Task: estimate the HSE06-D3(BJ)//r2SCAN+rVV10 result for MoO2Cl2 adsorbed on a full inhibitor layer of acetic acid (bound by AcOH + OH* → C2H3O2* + H2O; 3.4 per nm²) on amorphous SiO2 with 4.1 OH per nm² (1.45 nm² cell) (remark: not checked against measurements; one patch of a glass that a learned potential made; the slab has a lower form).
Answer: molecular adsorption energy (negative if bound) -0.80 eV